Calculated properties

compound, space group, case, theory, remark, E_surf [J/m^2]
TlMnAsI₆ (112̄0), P312, d_slab = 14.6 Å, DFT (r2SCAN), doubtful: it includes the strain energy of another functional's geometry, 0.1
EuI₂ (001), Pnma, d_slab = 8.2 Å, PET-OMat-S+D3(BJ) (machine-learned potential), -, 0.5
Ag₂HgSiSeTe₃ (010), Cm, d_slab = 8.8 Å, HISS, doubtful: it includes the strain energy of another functional's geometry, 0.3
WCo₂Ni (100), I4̄m2, d_slab = 7.1 Å, vdW-DF-cx, doubtful: it includes the strain energy of another functional's geometry, 3.7
SrAu₂AgZn₂ (101̄0), P3̄m1, d_slab = 7.7 Å, DFT (PBEsol), -, 1.1
LaScAgGa (110), F4̄3m, d_slab = 7.6 Å, HISS, doubtful: it includes the strain energy of another functional's geometry, 1.1
Na₂PtS₂ (010), Immm, d_slab = 13.2 Å, DFT (r2SCAN), -, 0.4
AgCd₂GaO₄ (100), I4̄2m, d_slab = 12.8 Å, r2SCAN+D3(BJ), doubtful: it includes the strain energy of another functional's geometry, 1.4
W₅Mo₄ (100), C2/m, d_slab = 9.4 Å, EAM (force field), -, 2.9
Mg₃Zn₂Sn (110), P4/mmm, d_slab = 7.0 Å, DFT (r2SCAN), -, 0.7
Ti₃Al (001), Pmmn, d_slab = 10.1 Å, DFT-LDA, doubtful: it includes the strain energy of another functional's geometry, 2.2
SrNbIr (100), P4/nmm, d_slab = 9.1 Å, DFT (r2SCAN), -, 1.4
Sr₃CaZn₂ (110), P4/mmm, d_slab = 10.9 Å, PET-OMat-S (machine-learned potential), -, 0.4
Ga₃NP₂ (010), Imm2, d_slab = 16.4 Å, HSEsol, doubtful: it includes the strain energy of another functional's geometry, 1.0
CaMgAu₂ (112̄0), R3̄m, d_slab = 4.7 Å, DFT (PBEsol), -, 0.8
Nb6CN2, P-31m, "(10-10) surface, 13.8 Å film", PET-OMat-S (machine-learned potential), -, 2.4
HgBiAs (112̄0), R3m, d_slab = 8.0 Å, DFT (PBEsol), -, 0.3
In2PSb, Cm, "(010) surface, 10.9 Å film", HISS+SOC, doubtful: it includes the strain energy of another functional's geometry, 0.6
Sn₅SSe₄ (001), I4/mmm, d_slab = 14.8 Å, DFT (PBEsol), -, 0.3
AgCu2PSe4, I-42m, "(100) surface, 5.7 Å film", DFT (r2SCAN), -, 0.4
WCr₄ (110), I4/m, d_slab = 4.6 Å, hybrid DFT (HSE06), doubtful: it includes the strain energy of another functional's geometry, 3.9
TaNbCN (112̄0), P3m1, d_slab = 6.0 Å, rev-vdW-DF2, doubtful: it includes the strain energy of another functional's geometry, 3.1
SrCaZnAs₂ (110), Cmc2₁, d_slab = 8.2 Å, hybrid DFT (HSE06), -, 0.9
Rh2O3(II)-type Ga₂O₃ (100), -, d_slab = 7.4 Å, HISS, doubtful: it includes the strain energy of another functional's geometry, 1.2
VB₃ (112̄0), R3̄m, d_slab = 7.3 Å, DFT (PBEsol), -, 3.5
Ca₃Zn₂Si₄ (010), C2/m, d_slab = 4.1 Å, MACE-MPA-0 (machine-learned potential), -, 0.9
Y5CuGa4, P4/mmm, "(101) surface, 3.4 Å film", HISS, doubtful: it includes the strain energy of another functional's geometry, 1.4
Y₂SSe₂ (010), Immm, d_slab = 11.2 Å, PET-OMat-S (machine-learned potential), -, 0.4
MgPtPd4, Cmmm, "(010) surface, 17.4 Å film", HISS, doubtful: it includes the strain energy of another functional's geometry, 1.4
CoPt₂Ni (110), Pmm2, d_slab = 6.5 Å, EAM (force field), -, 2.3
ScTiIr (001), Pnma, d_slab = 7.7 Å, DFT (r2SCAN), -, 1.8
AuAl, P4/nmm, "(110) surface, 10.0 Å film", DFT (r2SCAN), -, 0.5